Computed values

In3P2Sb [P3m1], neutral P-on-In antisite (next to 4 P), 24-atom cell, from the pure elements
functional: MACE-MPA-0 (machine-learned potential)
energy of formation: 1.74 eV

BaHfS3 [Pm-3m], neutral Hf-on-Ba antisite, 40-atom cell, from the pure elements
functional: PET-MAD-S 1.6 (machine-learned potential)
energy of formation: 7.36 eV

triclinic ScInN₂ [P1̄, triclinic], neutral vacant Sc site (site 2 of 2), supercell size: 24 atoms, reference: pure elements
functional: LDA
remark: doubtful: it includes the strain energy of another functional's geometry
energy of formation: 9.60 eV

hexagonal K₆MgO₄ [P6₃mc, hexagonal], neutral Li interstitial defect, supercell size: 44 atoms, reference: pure elements
functional: MACE-MPA-0 (machine-learned potential)
energy of formation: 0.22 eV

tetragonal PbTiO3 [P4mm], neutral Ti vacancy, 30-atom cell, from the pure elements
functional: SevenNet-0 (machine-learned potential)
energy of formation: 11.65 eV

monoclinic ZrTa₃C₄ [P2₁/m, monoclinic], neutral vacant Ta site (site 2 of 3), supercell size: 32 atoms, reference: pure elements
functional: r2SCAN
energy of formation: 4.72 eV

trigonal GaAlNAs [P3m1, trigonal], neutral vacant N site (next to 1 Al and 3 Ga), supercell size: 32 atoms, reference: pure elements
functional: PBE
remark: doubtful: it includes the strain energy of another functional's geometry
energy of formation: 2.73 eV

monoclinic Sc₃InGaN₅ [Cm, monoclinic], neutral vacant Sc site (site 3 of 3), supercell size: 30 atoms, reference: pure elements
functional: MACE-MPA-0 (machine-learned potential)
energy of formation: 7.03 eV

MgZnO2 [P3m1], neutral Zn vacancy, 36-atom cell, from the pure elements
functional: PET-OMat-S (machine-learned potential)
energy of formation: 5.59 eV

orthorhombic Ga₂Al₂P₃As [Pmm2, orthorhombic], neutral vacant Al site, supercell size: 32 atoms, reference: pure elements
functional: PBE+D3(BJ)
remark: doubtful: it includes the strain energy of another functional's geometry
energy of formation: 4.84 eV

trigonal TaSi₃C₄ [P3m1, trigonal], neutral Ta antisite on the Si site (site 1 of 3), supercell size: 32 atoms, reference: pure elements
functional: SevenNet-l3i5 (machine-learned potential)
energy of formation: 1.47 eV

hexagonal WMoSe₂Te₂ [P6̄m2, hexagonal], neutral vacant W site, supercell size: 24 atoms, reference: pure elements
functional: PBE
remark: doubtful: it includes the strain energy of another functional's geometry
energy of formation: 2.10 eV